beta-LiGaO2 (010), top layer LiGaO2, then LiGaO2 by r2SCAN → filled surface states above valence top 0.45 eV, tensile surface stress averaged over directions -0.6 N/m
GeSe2 (space group Fdd2), V on Ge's site, site 16b at 0.12 0.14 -0.02 by r²SCAN+rVV10 with HSE06 band edges → unpaired electrons (charge +1) 0.00, unpaired electrons (charge 0) 1, unpaired electrons (charge -1) 2